| Crystal | Case | Functional | Remark | Binding-energy shift of the P 2p photoemission peak from its position in the defect-free material [eV] | Initial-state term of ΔE_B(P 2p) (defective minus perfect crystal) [eV] | ΔE_B(P 2p) due to final-state effects (vs. the pristine host) [eV] |
|---|---|---|---|---|---|---|
| InP | point defect Si(P), charge -1, atom: P with 4 In at 2.54 to 2.58 Å, 4.2 Å from the defect | r²SCAN ΔSCF | such values missed their lab check, which had only other elements; one k-point can split like atoms by about 0.3 eV | -0.29 | -0.29 | 0.00 |